Simulation summary

When a top Ti atom (originally bonded to 5 O) carrying 2 OCH3 (the surface has 2 H on its O atoms) on clean (110) facet of rutile-structured TiO2 (cell area 1.15 nm²) is calculated with r2SCAN+rVV10 (remark: a state may be metastable; sensitive to the slab's thickness), the QTAIM charge of the Ti atom is 2.32 e, the total ligand charge from Bader analysis is -1.07 e, the outward displacement Δz of the titanium atom is 0.43 Å, the minimum Ti-surface bond length is 1.86 Å and the remaining surface coordination of the Ti atom, ligands excluded is 4.